Computed values

## Mg₅Mo₆O₁₅ [I4̄m2, No. 119]
r2SCAN, at 0 K, by one route results
spontaneous polarisation: 0 μC cm⁻²